Simulation summary

| Compound | Symmetry | Functional | Result |
|---|---|---|---|
| orthorhombic Hf3Zr2In intermetallic | Cmmm, No. 65 | r2SCAN | elastic constant (C44) 60.3 GPa; elastic constant (C55) 83.0 GPa; elastic constant (C66) 56.7 GPa |
| KYS2 | R-3m | r2SCAN+rVV10 | elastic constant (C11) 102 GPa; elastic constant (C12) 27.0 GPa; elastic constant (C13) 27.3 GPa; elastic constant (C33) 79.8 GPa; elastic constant (C44) 31.7 GPa; elastic constant (C14) 10.9 GPa |
| monoclinic Fe6Ni2Pt intermetallic | C2/m, No. 12 | r2SCAN | elastic constant (C44) 135 GPa; elastic constant (C55) 56.2 GPa; elastic constant (C66) 111 GPa; elastic constant (C15) 0.6 GPa; elastic constant (C25) 5.5 GPa; elastic constant (C35) -2.1 GPa |
| BaLa2MgO5 | Immm | r2SCAN | elastic constant (C44) 39.4 GPa; elastic constant (C55) 79.2 GPa; elastic constant (C66) 33.7 GPa |
| Cd3ZnO4 | P-43m | r2SCAN | elastic constant (C11) 129 GPa; elastic constant (C12) 111 GPa; elastic constant (C44) 34.0 GPa |
| tetragonal strontium tin ruthenium oxide Sr4SnRuO8 | P4/mmm, No. 123 | r2SCAN | elastic constant (C11) 256 GPa; elastic constant (C12) 49.2 GPa; elastic constant (C13) 86.3 GPa; elastic constant (C33) 248 GPa; elastic constant (C44) 65.1 GPa; elastic constant (C66) 58.5 GPa |
| tetragonal calcium lanthanum molybdenum oxide CaLaMo2O8 | I-4, No. 82 | r2SCAN+U | elastic constant (C16) 28.4 GPa |
| monoclinic zirconium cobalt iridium antimonide Zr2CoIrSb2 | Pm, No. 6 | r2SCAN | elastic constant (C11) 256 GPa; elastic constant (C12) 100 GPa; elastic constant (C13) 103 GPa; elastic constant (C22) 253 GPa; elastic constant (C23) 102 GPa; elastic constant (C33) 254 GPa |
| monoclinic Sn6TeSe5 | C2/m, No. 12 | r2SCAN+rVV10 | elastic constant (C44) 47.2 GPa; elastic constant (C55) 47.2 GPa; elastic constant (C66) 28.4 GPa; elastic constant (C15) -20.0 GPa; elastic constant (C25) 25.0 GPa; elastic constant (C35) 2.2 GPa |
| Ca2MgWO6 | C2/m | r2SCAN | elastic constant (C11) 271 GPa; elastic constant (C12) 77.5 GPa; elastic constant (C13) 103 GPa; elastic constant (C22) 267 GPa; elastic constant (C23) 89.0 GPa; elastic constant (C33) 276 GPa |
| monoclinic Sc8PdZn2 intermetallic | C2/m, No. 12 | r2SCAN | elastic constant (C46) 0.6 GPa |
| hexagonal magnesium palladium silicide MgPd6Si4 | P-6m2, No. 187 | r2SCAN | elastic constant (C11) 238 GPa; elastic constant (C12) 119 GPa; elastic constant (C13) 155 GPa; elastic constant (C33) 168 GPa; elastic constant (C44) 55.7 GPa |
| rhombohedral silver nickel chromium selenide Ag2NiCr3Se8 | R-3m, No. 166 | r2SCAN | elastic constant (C11) 98.5 GPa; elastic constant (C12) 61.1 GPa; elastic constant (C13) 60.1 GPa; elastic constant (C33) 102 GPa; elastic constant (C44) 14.8 GPa; elastic constant (C14) 2.0 GPa |
| monoclinic barium strontium lanthanum telluride Ba3Sr2LaTe6 | C2/m, No. 12 | r2SCAN+rVV10 | elastic constant (C11) 88.7 GPa; elastic constant (C12) 11.3 GPa; elastic constant (C13) 14.4 GPa; elastic constant (C22) 65.4 GPa; elastic constant (C23) 37.5 GPa; elastic constant (C33) 62.3 GPa |
| monoclinic gallium(III) phosphate | Cc, No. 9 | r2SCAN | elastic constant (C44) 3.3 GPa; elastic constant (C55) 56.4 GPa; elastic constant (C66) 19.8 GPa; elastic constant (C15) -1.8 GPa; elastic constant (C25) -5.8 GPa; elastic constant (C35) -0.8 GPa |
| Sr2Rh3IrGe4 | P-4m2 | r2SCAN | elastic constant (C11) 206 GPa; elastic constant (C12) 78.7 GPa; elastic constant (C13) 55.6 GPa; elastic constant (C33) 105 GPa; elastic constant (C44) 64.6 GPa; elastic constant (C66) 90.8 GPa |
| monoclinic silver arsenide Ag3As11 | Cm, No. 8 | r2SCAN+rVV10 | elastic constant (C46) 0.3 GPa |
| monoclinic strontium bismuth indium oxide Sr2BiInO6 | P21/c, No. 14 | r2SCAN | elastic constant (C46) 0.3 GPa |
| Ti4ON3 | Pm-3m | r2SCAN | elastic constant (C11) 606 GPa; elastic constant (C12) 123 GPa; elastic constant (C44) 143 GPa |
| Ag2FeO4 | Fddd | r2SCAN+U | elastic constant (C11) 158 GPa; elastic constant (C12) 46.1 GPa; elastic constant (C13) 115 GPa; elastic constant (C22) 89.5 GPa; elastic constant (C23) 45.7 GPa; elastic constant (C33) 229 GPa |
| monoclinic RuYCaSrO6 | Pc, No. 7 | r2SCAN | elastic constant (C44) 71.5 GPa; elastic constant (C55) 59.3 GPa; elastic constant (C66) 92.3 GPa; elastic constant (C15) -5.3 GPa; elastic constant (C25) 8.2 GPa; elastic constant (C35) -6.6 GPa |
| Ni2Rh7Ir2 | P-1 | r2SCAN | elastic constant (C11) 503 GPa; elastic constant (C12) 177 GPa; elastic constant (C13) 146 GPa; elastic constant (C22) 477 GPa; elastic constant (C23) 179 GPa; elastic constant (C33) 500 GPa |
| orthorhombic VMo intermetallic | Cmmm, No. 65 | r2SCAN | elastic constant (C11) 403 GPa; elastic constant (C12) 154 GPa; elastic constant (C13) 156 GPa; elastic constant (C22) 323 GPa; elastic constant (C23) 210 GPa; elastic constant (C33) 344 GPa |
| orthorhombic ZnAlF5·2H2O | Imma, No. 74 | r2SCAN | elastic constant (C44) 41.1 GPa; elastic constant (C55) 43.3 GPa; elastic constant (C66) 45.9 GPa |